[r2SCAN+U shifted to the HSE06 gap] VOF (P21/c): static refractive index n(0) = 1.97, high-frequency relative permittivity = 3.87, index of refraction at 589 nm = 2.01, long-wavelength birefringence = 0.113, Δn(589 nm) = 0.128, Abbe number = 30
[DFT (r2SCAN)] Sr2MnPt4Sn3 (P-4m2): occupation n_3d per Mn atom = 5.4, normalized first moment of the occupied Mn 3d projected density of states about E_F = -3.48 eV, occupation n_5d per Pt atom = 9.2, normalized first moment of the occupied Pt 5d projected density of states about E_F = -3.41 eV, occupation n_5s per Sn atom = 1.5, normalized first moment of the occupied Sn 5s projected density of states about E_F = -7.86 eV
[r2SCAN+rVV10] C11H12N2O2 (P-1): formation enthalpy = -0.11 eV per atom
[DFT (r2SCAN)] In2Sn (I4/mmm): unscreened intraband plasma energy = 9.28 eV, lowest principal unscreened plasma frequency = 8.92 eV, lowest volume plasmon energy E_p = 11.69 eV, Q_LSP (−ε′/ε″) at 633 nm = 2.2, solar-weighted absorptance of an optically thick sample = 11 %, VLT (10 nm film) = 13 %
[r2SCAN shifted to the HSE06 gap] IrNa4O5 (I4): ordinary-ray index of refraction at a wavelength of 589 nm = 2.67, refractive index at 589 nm for light polarized along c = 2.11
[r2SCAN + spin-orbit coupling] C13H10O5 (P-1): valence-band spin splitting Δ_v = 0.00 meV, coefficient α of the SOC-induced valence-band spin splitting = 0.00 eV Å, spin splitting of the conduction band = 0.00 meV, spin-splitting parameter α of the conduction band = 0.00 eV Å
[r2SCAN+U] BaF8Mn2Zn (P2/m): average Bader volume of Ba = 23.7 Å3, average Bader volume of Zn = 8.9 Å3, average Bader volume of Mn = 11.0 Å3, average Bader volume of F = 14.9 Å3
[DFT (r2SCAN)] Ga8Pd (I4/mmm): ω_p = 9.03 eV, RMS Fermi velocity = 12.1 ×10⁵ m/s, ρ·λ = 7.79 ×10⁻¹⁶ Ω m², plasma frequency along the direction where it is lowest = 8.63 eV, largest intraband plasma frequency = 9.78 eV, ρ_0λ along the best axis = 6.63 ×10⁻¹⁶ Ω m²
[DFT (r2SCAN)] Al11Ta4Ti9 (Cmmm): average Bader volume of Ti = 12.9 Å3, average Bader volume of Ta = 21.0 Å3, average Bader volume of Al = 17.7 Å3
[r2SCAN+U] F6MgMoRb (Imma): hole effective mass along the b axis = 1.5 mₑ, effective mass of holes in the c direction = 37 mₑ, hole effective mass along [100] = 43 mₑ
[r2SCAN+U] Mn2O6SbV (P21/c): mean atoms-in-molecules (AIM) charge on Mn = 1.54 e, mean atoms-in-molecules (AIM) charge on V = 1.99 e, mean atoms-in-molecules (AIM) charge on Sb = 3.05 e, mean atoms-in-molecules (AIM) charge on O = -1.35 e
[DFT (r2SCAN)] AgAsSr (P63/mmc): formation enthalpy = -0.92 eV per atom